Q: What does LDA give for CNZr3 [Imm2, no. 44] (remark: doubtful: it includes the strain energy of another functional's geometry)?
A: The energy of mixing from Zr3N2 and Zr3C2 in the Immm structure is -20.59 meV/atom.